Simulation summary

IrV$_2$Ti (Ama2, No. 40); PET-OMAD-S (machine-learned potential) (remark: without LO-TO splitting); ω$_{max}$(Γ) 353 cm-1
PdMn$_2$Sc$_3$Ge$_3$ (Amm2, No. 38); DFT-PBEsol (remark: not the ground state; without LO-TO splitting); ω$_{max}$(Γ) 286 cm-1